Mg substituting for Ni at the Σ9 (221)[1-10] symmetric tilt grain boundary in CsCl-type NiAl, 4.06 solute atoms per nm²; r2SCAN (remark: a lower structure may exist); shortest Mg–Ni interatomic distance: 2.42 Å; shortest Mg–Al interatomic distance: 2.63 Å; segregation-induced normal expansion of the grain boundary, relative to the undecorated boundary: 0.36 Å